DFT results

## HfTiO4 [P21/m], (010) surface, 7.3 Å film
DFT-PBE results
mean NN distance: 1.881 angstrom
separation of the film's two opposite outermost atomic planes: 6.368 angstrom
minimum nearest-neighbour distance: 1.801 angstrom

## RuB2, (100) film, about 7 Å thick, with Co for the outermost Ru
DFT-PBEsol results
mean NN distance: 1.852 angstrom
vertical distance between the top and bottom atoms: 5.492 angstrom
first-neighbor distance from a substitutional site to the film's host atoms: 1.963 angstrom

## Hg2AsI [No. 160], two-dimensional (2D) nanosheet, 2 layers
PBE+D3(BJ) results
mean NN distance: 2.692 angstrom
vertical distance between the top and bottom atoms: 11.81 angstrom
avg. interlayer spacing: 7.654 angstrom

## Zr2CN [No. 166], (11-20) slab, 4.9 Å film
DFT-PBEsol results
mean NN distance: 2.234 angstrom
separation of the film's two opposite outermost atomic planes: 3.289 angstrom
minimum nearest-neighbour distance: 2.215 angstrom

## NiRuSi4 [No. 166], (11-20) slab, 3.9 Å film
DFT-PBEsol results
mean NN distance: 2.325 angstrom
separation of the film's two opposite outermost atomic planes: 2.142 angstrom
minimum nearest-neighbour distance: 2.319 angstrom

## ZnCoOS [No. 156], (11-20) slab, 3.4 Å film
DFT-PBEsol results
mean NN distance: 1.938 angstrom
separation of the film's two opposite outermost atomic planes: 2.835 angstrom
minimum nearest-neighbour distance: 1.820 angstrom

## AlGaO3 [No. 148], (11-20) slab, 9.9 Å film
DFT-PBE results
mean NN distance: 1.865 angstrom
separation of the film's two opposite outermost atomic planes: 9.439 angstrom
minimum nearest-neighbour distance: 1.768 angstrom

## NbWTe4 [Pmn21], sheet, 4 layers
PBE+D3(BJ) results
mean NN distance: 2.755 angstrom
vertical distance between the top and bottom atoms: 23.96 angstrom
avg. interlayer spacing: 6.594 angstrom

## ZnSrNF [No. 129], (100) slab, 7.3 Å film
DFT-PBEsol results
mean NN distance: 2.154 angstrom
separation of the film's two opposite outermost atomic planes: 7.543 angstrom
minimum nearest-neighbour distance: 1.863 angstrom

## SnGeSSe [No. 11], two-dimensional (2D) nanosheet, 2 layers
rev-vdW-DF2 results
mean NN distance: 2.556 angstrom
vertical distance between the top and bottom atoms: 19.52 angstrom
avg. interlayer spacing: 11.30 angstrom

## ZnGeN2 [No. 160], (11-20) slab, 4.8 Å film
DFT-PBE results
mean NN distance: 1.842 angstrom
separation of the film's two opposite outermost atomic planes: 3.652 angstrom
minimum nearest-neighbour distance: 1.756 angstrom

## HfZrSe6 [Pm], sheet, 1 layer
PBE+D3(BJ) results
mean NN distance: 2.558 angstrom
vertical distance between the top and bottom atoms: 6.189 angstrom
length of lattice vector a: 3.714 angstrom
cell length b: 5.367 angstrom

## β-MgCl2 [No. 164], two-dimensional (2D) nanosheet, 4 layers
PBE+D3(BJ) results
mean NN distance: 2.501 angstrom
vertical distance between the top and bottom atoms: 20.29 angstrom
avg. interlayer spacing: 5.842 angstrom

## LuF3 [No. 164], (10-10) slab, 10.1 Å film
DFT-PBE results
mean NN distance: 2.189 angstrom
separation of the film's two opposite outermost atomic planes: 8.931 angstrom
minimum nearest-neighbour distance: 2.126 angstrom

## Zr2TiN3 [I4/mmm], (001) surface, 13.5 Å film
DFT-PBE results
mean NN distance: 2.173 angstrom
separation of the film's two opposite outermost atomic planes: 11.28 angstrom
minimum nearest-neighbour distance: 2.078 angstrom

## Sn2Si3C2Ge3 [No. 160], (11-20) slab, 5.6 Å film
DFT (LDA) results
mean NN distance: 2.125 angstrom
separation of the film's two opposite outermost atomic planes: 4.914 angstrom
minimum nearest-neighbour distance: 1.514 angstrom

## TiO2 [P6222], (10-11) surface, 7.8 Å film
DFT-PBEsol results
mean NN distance: 1.809 angstrom
separation of the film's two opposite outermost atomic planes: 5.214 angstrom
minimum nearest-neighbour distance: 1.797 angstrom

## InMo3Se3 [No. 176], (0001) slab, 6.7 Å film
DFT (LDA) results
mean NN distance: 2.613 angstrom
separation of the film's two opposite outermost atomic planes: 4.481 angstrom
minimum nearest-neighbour distance: 2.448 angstrom

## In2O3 [No. 12], (100) slab, 11.6 Å film
DFT-r2SCAN results
mean NN distance: 2.089 angstrom
separation of the film's two opposite outermost atomic planes: 10.26 angstrom
minimum nearest-neighbour distance: 2.049 angstrom

## scheelite ZrGeO4, (001) slab, 10.7 Å film
DFT-PBE results
mean NN distance: 1.857 angstrom
separation of the film's two opposite outermost atomic planes: 9.824 angstrom
minimum nearest-neighbour distance: 1.805 angstrom

## ZrO2 [No. 29], (100) slab, 10.6 Å film
DFT-PBE results
mean NN distance: 2.025 angstrom
separation of the film's two opposite outermost atomic planes: 10.27 angstrom
minimum nearest-neighbour distance: 1.986 angstrom

## NiTiSi2, (100) slab, about 8 Å thick (on the ordered crystal's own axes), with Zr for the outermost Ti
DFT-PBE results
mean NN distance: 2.412 angstrom
vertical distance between the top and bottom atoms: 6.010 angstrom
first-neighbor distance from a substitutional site to the film's host atoms: 2.627 angstrom

## wurtzite AlSb, (11-20) slab, 6.6 Å film
DFT-PBE results
mean NN distance: 2.675 angstrom
separation of the film's two opposite outermost atomic planes: 4.875 angstrom
minimum nearest-neighbour distance: 2.654 angstrom

## AgCo [No. 187], (11-20) slab, 8.1 Å film
DFT-PBE results
mean NN distance: 2.486 angstrom
separation of the film's two opposite outermost atomic planes: 7.264 angstrom
minimum nearest-neighbour distance: 2.251 angstrom